First-principles data

compound; space group; case; theory; remark; isotropic ¹¹⁹Sn hyperfine coupling constant A_iso [MHz]; anisotropic ¹¹⁹Sn hyperfine coupling constant b (A∥ = a + 2b) [MHz]
rutile SnO2; P42/mnm; Hg on Sn's site, charge +1, spin 1/2, about C2h symmetry, nucleus: Sn with 6 O at 2.03 to 2.09 Å, 2.03 Å from the atom with the most spin, mean of 2 alike; HSE06; the isotropic part lacks core polarization; 187; -2.10